First-principles data

| crystal | space group | system | experiment | method | remark | result |
|---|---|---|---|---|---|---|
| TiVI6 | #162 | at the lattice parameters of ZrVI6 | - | v2-sregTM | - | highest spin moment of any atom 2.269 μB |
| GdCuOSe | P4/nmm | +2.25% uniaxial strain along [100] | - | DFT (PBEsol) | - | highest spin moment of any atom 6.829 μB; strain energy Es 3.670 meV/atom; σ (uniaxial, tension positive) 3.246 GPa |
| Cu2NiSiO4 | #10 | +1.6% uniaxial deformation along [001] | - | PBEsol+U | - | highest spin moment of any atom 1.719 μB |
| BaSrLaRuO6 | #146 | +3% uniaxial deformation along [11-20], cell otherwise fixed | - | r2SCAN+rVV10 | not the ground state | highest spin moment of any atom 1.810 μB |
| titanium(III) bromide | #148 | - | - | BEEF-vdW | - | highest spin moment of any atom 0.914 μB |
| ilmenite-type nickel titanium oxide | - | -0.5% uniaxial deformation along [0001] | unstrained NiTiO3 (trigonal, R-3): ordered moment = 2.2 μB (for Ni, 4.2 K) | r2SCAN meta-GGA | not the ground state | highest spin moment of any atom 1.655 μB; strain energy Es 0.181 meV/atom; σ (uniaxial, tension positive) -1.148 GPa |
| LiRuBr4 | #82 | - | - | PBEsol+SOC | doubtful: a missing or small moment may come from starting with too little spin, or none | highest spin moment of any atom 0.725 μB |
| Ba2CoZnO2Se2 | #156 | - | - | DFT-LDA | not the ground state | highest spin moment of any atom 2.337 μB |